Simulation summary

| Crystal | Space group | Method | ΔHf [eV per atom] |
|---|---|---|---|
| Sc2ZnGa2 | C2/m | r²SCAN | -0.61 |